r²SCAN+U gives BiMn3(BO3)4 (space group C2, #5) (T = 300 K) a median mean free path (MFP) of heat-conducting phonons of 12 nm, a median group velocity of heat-carrying phonons of 2.6 km s⁻¹ and a τ_median of heat-conducting phonons of 6.8 ps.